Compound & Symmetry & Functional & Result \\
\hline
ordered In$_{0.5}$Al$_{0.5}$I$_{2}$ & #11 & the study of doping limits (r²SCAN+rVV10, against HSE06's band edges) & E$_{pin}$(p-type) − E$_{VBM}$ 0.62 eV \\
As1 Ir1 Te1 & #198 & the study of doping limits (r²SCAN+rVV10, against HSE06's band edges) & E$_{pin}$(p-type) − E$_{VBM}$ 0.23 eV; n-type dopability limit below the conduction-band minimum (CBM) 0.04 eV; lower of the two doping limits, each measured into the gap from its band edge 0.04 eV \\